Q: What does PBEsol give for the Ru–vacancy pair moving on the Nb sublattice in columbium in Im-3m (path: the lowest for long-range travel) (remark: a loosely converged saddle; an unconfirmed saddle; this method missed its lab check)?
A: The lowest principal value of the saddle's elastic dipole less the ground state's orientation average (positive if it expands the crystal) is -2.0 eV, the middle principal value of the saddle's elastic dipole less the ground state's orientation average (positive if it expands the crystal) is 2.5 eV and the highest principal value of the saddle's elastic dipole less the ground state's orientation average (positive if it expands the crystal) is 2.5 eV.

Q: What does PBEsol on r2SCAN+rVV10 geometries give for anatase TiO2 with 1 In for Ti and 1 Cl for O in 16 formula units (lowest arrangement found, stress-free, space group Pm, the ideal anatase cell's axes a ≤ b) (remark: this method missed its lab check)?
A: The optical permittivity along a is 6.75, the optical permittivity along b is 6.42 and the optical permittivity along c is 6.12.